formula & symmetry & system & theory & remark & equilibrium activation energy of diffusion by Ir vacancies, from its most stable site (Ir-rich) [eV] & equilibrium activation energy of diffusion by Ir vacancies, from its most stable site (O-rich) [eV] \\
\hline
IrO2 & P42/mnm & dissolved Sn, rich limits set by the pure elements or spontaneous vacancies, ignoring other compounds & r2SCAN & this method missed its lab check; this route is in doubt & 8.80 & 5.95 \\